DFT results

trigonal LuHBrI (P3m1); r2SCAN+D3(BJ); cell volume per atom: 23.2 Å³/atom
tetragonal Pd5PbAs (P4/mmm); PET-MAD-S 1.6 (machine-learned potential); K0: 127 GPa
rhombohedral InAl4PAs4 (R3m); PBEsol; cell volume per atom: 23.4 Å³/atom
Ta2MnS2Se4 (P3m1), no spin; MS-B86bl (remark: doubtful: it includes the strain energy of another functional's geometry); energy relative to the FM-initialized state: 822.8 meV per Mn atom
tetragonal SrAu3Pb (P4/nmm); PBEsol; density of states N(E) averaged over approximately EF ± 0.2 eV: 0.405 states/eV per atom; G_VRH: 12.24 GPa; Hill-averaged Young's modulus: 34.60 GPa; elastic constant C11: 66.41 GPa; elastic constant C12: 58.73 GPa; elastic constant C13: 73.70 GPa
monoclinic Mg2PbO4 (C2/m); LDA; E_form: -2.26 eV per atom
hexagonal CuCrO2 (P63/mmc), -0.75% biaxial strain in the (0001) plane; PBEsol; lattice strain perpendicular to the (0001) planes: 0.442 %
orthorhombic HfNiSi2 (Pmn21); r2SCAN; crystallographic density Dx: 8.753 g cm⁻³; ⟨dNN⟩: 2.440 Å; lattice parameter a: 3.820 Å; unit-cell parameter b: 5.666 Å; cell length c: 5.143 Å; average Hf-site bond length (10 nearest neighbors): 2.810 Å
triclinic C22H12Se4 (P-1); rev-vdW-DF2 (remark: doubtful: it includes the strain energy of another functional's geometry); E_form: 0.13 eV per atom
triclinic Ge2Te3 (P1), on the lattice of Sn2Te3; HSE06; calculated VBM–CBM gap: 0.79 eV
orthorhombic CdPb3Zn2O6 (Cmm2); HSE06; calculated VBM–CBM gap: 1.98 eV
monoclinic In2TiS3 (P21/m); r2SCAN+rVV10; crystallographic density Dx: 4.762 g cm⁻³; ⟨dNN⟩: 2.524 Å; lattice parameter a: 8.514 Å; unit-cell parameter b: 3.550 Å; cell length c: 8.764 Å; conventional unit cell angle β: 100.3 degrees
rhombohedral Sr3BiO6 (R-3), +1% uniaxial strain along [0001]; MACE-MPA-0 (machine-learned potential); cell volume per atom: 17.4 Å³/atom
K2CuC2O6 (Fdd2), at 9 GPa; HSE06 (remark: doubtful: the result may have an error that comes from the set-up or the analysis); harmonic average of the effective mass of holes over crystal directions: 3.802 m₀
RuO3 (R-3c); MACE-MPA-0 (machine-learned potential); cell volume per atom: 11.2 Å³/atom
monoclinic CaMg2S3 (C2/m); r2SCAN; K0: 72 GPa
orthorhombic In2AuSb (Amm2); HSE12s; density of states N(E) averaged over approximately EF ± 0.2 eV: 0.297 states/eV per atom; mean Fermi velocity ⟨vF⟩: 9.753 10⁵ m/s
tetragonal Lu2Fe2O3Se2 (I4/mmm), on the lattice of Pr2Fe2O3Se2; HSE06; largest atomic spin magnetic moment: 3.292 Bohr magnetons
B-type Sc2O3; r2SCAN; lattice parameter a: 13.28 Å; unit-cell parameter b: 3.203 Å; cell length c: 8.020 Å; crystallographic density Dx: 4.099 g cm⁻³; ⟨dNN⟩: 2.079 Å; conventional unit cell angle β: 100.6 degrees [expt.: density 4.163 g/cm³ (monoclinic)]
SrAg2SnS4 (I222), -2.4% uniaxial strain along [010], other dimensions held; PET-OMAD-S+D3(BJ) (machine-learned potential); E(ε) − E(0): 2.910 meV per atom; uniaxial tensile stress (negative in compression): -1.847 GPa
monoclinic Hf2Te (C2/m); r2SCAN+SOC; density of states N(E) averaged over approximately EF ± 0.4 eV: 0.673 states/eV per atom
orthorhombic Sb2O2Se (Immm); rMS-RPBEl; density of states N(E) averaged over approximately EF ± 0.2 eV: 0.069 states/eV per atom
tetragonal Nb5Ge3 (I4/mcm), at 10 GPa; PBEsol; cell volume per atom: 15.7 Å³/atom
orthorhombic Mn2Fe4CoNi5 (Pmm2), +1% uniaxial strain along [010]; MEAM (force field); cell volume per atom: 11.6 Å³/atom